At the PBE0-D3(BJ)//ωB97X-D3(BJ) level, gaseous Ni(CO)2(py) (name: dicarbonyl(pyridine)nickel) (remark: not checked against measurements) shows an E(neutral) − E(anion) with both at the neutral equilibrium geometry of 0.48 eV, an adiabatic electron affinity (AEA) of 0.75 eV and a VDE (anion) of 0.85 eV.
According to B2GP-PLYP-D3(BJ)//ωB97X-D3(BJ), gaseous IrCl(OH) (name: chloro(hydroxo)iridium) (remark: not checked against measurements) has an E(neutral) − E(anion) with both at the neutral equilibrium geometry of 2.34 eV, an adiabatic electron affinity (AEA) of 2.53 eV and a VDE (anion) of 2.68 eV.
At the B2GP-PLYP-D3(BJ)//ωB97X-D3(BJ) level, gaseous Ru(allyl)I(CO)2 (name: (allyl)dicarbonyliodoruthenium) (remark: not checked against measurements; probably a little low, as the bonds to iodine come out too short) shows an E(neutral) − E(anion) with both at the neutral equilibrium geometry of 1.60 eV and a VDE (anion) of 2.68 eV.
According to CCSD(T)//ωB97X-D3(BJ), gaseous FeBr2(CO) (name: dibromo(carbonyl)iron) (remark: not checked against measurements; spin-contaminated) has an E(neutral) − E(anion) with both at the neutral equilibrium geometry of 1.58 eV, an adiabatic electron affinity (AEA) of 2.59 eV and a VDE (anion) of 3.17 eV.
At the r²SCAN-D4//ωB97X-D3(BJ) level, gaseous PtI4 (name: platinum tetraiodide) (remark: not checked against measurements; probably a little low, as the bonds to iodine come out too short) shows an E(neutral) − E(anion) with both at the neutral equilibrium geometry of 3.72 eV and a VDE (anion) of 3.92 eV.
According to r²SCAN-D4//ωB97X-D3(BJ), gaseous Ir(NO) (name: nitrosyliridium) (remark: not checked against measurements) has an E(neutral) − E(anion) with both at the neutral equilibrium geometry of 1.44 eV, an adiabatic electron affinity (AEA) of 1.61 eV and a VDE (anion) of 1.87 eV.
At the ωB97M-V//ωB97X-D3(BJ) level, gaseous BCl2(OH2) (name: aquadichloroboron) (remark: not checked against measurements; spin-contaminated) shows an E(neutral) − E(anion) with both at the neutral equilibrium geometry of 0.13 eV.
At the B2GP-PLYP-D3(BJ)//ωB97X-D3(BJ) level, gaseous HfOI (name: iodooxohafnium) (remark: not checked against measurements; probably a little low, as the bonds to iodine come out too short) shows an E(neutral) − E(anion) with both at the neutral equilibrium geometry of 1.82 eV and a VDE (anion) of 1.99 eV.
At the B2GP-PLYP-D3(BJ)//ωB97X-D3(BJ) level, gaseous Nb(SH)2 (name: bis(sulfanyl)niobium) (remark: not checked against measurements; spin-contaminated) shows an E(neutral) − E(anion) with both at the neutral equilibrium geometry of 1.09 eV.
According to B2GP-PLYP-D3(BJ)//ωB97X-D3(BJ), gaseous HfI4 (name: hafnium tetraiodide) (remark: not checked against measurements; probably a little low, as the bonds to iodine come out too short) has an E(neutral) − E(anion) with both at the neutral equilibrium geometry of 1.07 eV and a VDE (anion) of 1.74 eV.
According to ωB97M-V//ωB97X-D3(BJ), gaseous GaFI2 (name: fluorodiiodogallium) (remark: not checked against measurements; probably a little low, as the bonds to iodine come out too short) has an E(neutral) − E(anion) with both at the neutral equilibrium geometry of 0.76 eV and a VDE (anion) of 3.09 eV.